interstitial O near the interface of amorphous Al2O3 on amorphous InGa3Zn2O8, 2.9 Å into the amorphous Al2O3 from interface 2, bonded to 4 Al at charge +2, bonded to 3 Al at charge -2 | HSE06 (remark: one site in one model; a metastable level; the glass itself may hold the carrier; this method missed its lab check; includes rebonding) | Franck–Condon (vertical) transition level from charge -1 to -2, above Ev of a-InGa₃Zn₂O₈ 3.70 eV | E_rel (q: -1 → -2, after the vertical transition) 1.84 eV | Franck–Condon (vertical) transition level from charge -2 to -1, above Ev of a-InGa₃Zn₂O₈ 0.50 eV | E_rel (q: -2 → -1, after the vertical transition) 1.36 eV | total mass-weighted displacement, -1/-2 7.0 amu^½ Å